Computed values

With DFT-r2SCAN, we obtain for the Co_Cu–Ti_Cu defect pair in Cu [Fm-3m, no. 225] (108-site supercell, 2.48 Å apart, on lattice sites 2.53 Å apart, sharing 4 host neighbours, antiparallel moments) a shortest Ti-Cu interatomic distance of 2.56 Å and a Ti off-site displacement of 0.04 Å.